DFT results

| compound | symmetry | functional | result |
|---|---|---|---|
| HfSn<sub>2</sub>Te<sub>6</sub> | P-3m1 | r2SCAN+D3(BJ) | mass per unit volume 6.765 g/cm^3; average nearest-neighbor distance ⟨d<sub>NN</sub>⟩ 2.925 Å; unit-cell edge length a 4.063 Å; c-axis length 20.29 Å; average Te-site bond length (3 nearest neighbors) 2.925 Å |
| WRh<sub>2</sub> | Cmcm | r2SCAN | mass per unit volume 15.11 g/cm^3; average nearest-neighbor distance ⟨d<sub>NN</sub>⟩ 2.677 Å; unit-cell edge length a 8.219 Å; lattice constant b 4.808 Å; c-axis length 4.334 Å; average Rh-site bond length (12 nearest neighbors) 2.719 Å |
| LiIn2BiS2 | I-4m2 | r2SCAN | mass per unit volume 5.182 g/cm^3; average nearest-neighbor distance ⟨d<sub>NN</sub>⟩ 2.556 Å; unit-cell edge length a 4.369 Å; c-axis length 17.11 Å; average Bi-site bond length (4 nearest neighbors) 2.841 Å |
| Si2Te5 | C2/m | r2SCAN | mass per unit volume 4.963 g/cm^3; average nearest-neighbor distance ⟨d<sub>NN</sub>⟩ 2.639 Å; unit-cell edge length a 13.26 Å; lattice constant b 4.760 Å; c-axis length 8.902 Å; angle β between the conventional lattice vectors a and c 124.2 ° |